## MgTi2MnRh2Al2 in P-4m2
r²SCAN results
logarithmic derivative of the magnetic moment with respect to volume: 0.71
bulk modulus −V(∂P/∂V): 142 GPa

## CuZrI6 in C2
r²SCAN+rVV10 results
separation of the two highest valence bands in the VBM spin channel: 0.01 eV